DFT results

| formula | symmetry | functional | modulus of rigidity [GPa] | modulus of elasticity [GPa] | observed |
|---|---|---|---|---|---|
| Sb2Si2Y5 | Cmce, No. 64 | r2SCAN | 39 | 97 | - |
| D022 titanium trialuminide | - | r2SCAN | 97 | 228 | shear modulus 93 GPa (tI8, polycrystal, average of single-crystal constants), Young's modulus 216 GPa (DO_22, 298 K) |
| CN2Ti3 | P-3m1, No. 164 | r2SCAN | 206 | 498 | - |
| Ba3GaN3 | P63/m, No. 176 | r2SCAN | 22 | 57 | - |